Calculated properties

pristine Ru(0001), reaction RuO4 → RuO4* (between the inhibitors) at a full inhibitor layer of butanoic acid (bound by nPrCOOH → C4H7O2* + ½ H2; 6.3 per nm²), supercell area of 1.57 nm²
functional: r²SCAN+rVV10
remark: not checked against measurements; the inhibitors move aside, over an unknown barrier
reaction energy (from the separated reactants to the adsorbed products): -3.04 eV

silicon (100)-(2×1) surface in which every dimer carries one NH2 group and one hydrogen atom (NH2 always on the same side of the row), tetrakis(dimethylamido)hafnium adsorbed on a full inhibitor layer of butanethiol (bound by BuSH + NH2* → C4H9S* + NH3; 3.4 per nm²), 1.18 nm² slab cell, gas phase at 10 Pa
functional: transition-state theory on ωB97M-V//r²SCAN+rVV10
remark: not checked against measurements; with estimated vibrations
log10 of the equilibrium fractional coverage by the intact molecule, ignoring reactions (250 °C): -8.9